second transition state in the aqueous cleavage of the Ge-Ge bond of GeH(GeH3)(OH)-GeH3 (a cluster model of germanium) by water (helped by H3PO4), 3 further explicit waters, etchant at 1 mol/L, direct path with no adduct; at this point: H transfer by ωB97M-V/SMD//B3LYP-D4 -> intrinsic atomic orbital charge on the central Ge 1.03 e, intrinsic atomic orbital charge on the leaving Ge -0.23 e
TS2 for aqueous Ge–Si hydrolysis of GeH2(SiH3)-SiH3 (SiGe cluster model) by H2O, 6 further explicit waters, in pure water, direct path with no adduct; at this point: 2 H transfers by ωB97M-V/SMD//B3LYP-D4 -> intrinsic atomic orbital charge on the central Ge 0.63 e, intrinsic atomic orbital charge on the leaving Si -0.17 e
the third intermediate in the aqueous cleavage of the Ge-Ge bond of Ge(OH)2F-GeH3 (a cluster model of germanium) by OH⁻, 3 further explicit waters, etchant at 1 mol/L, associative path; at this point: with the bond broken and a new group on the center by ωB97M-V/SMD//B3LYP-D4 -> intrinsic atomic orbital charge on the central Ge 1.78 e, intrinsic atomic orbital charge on the leaving Ge -0.36 e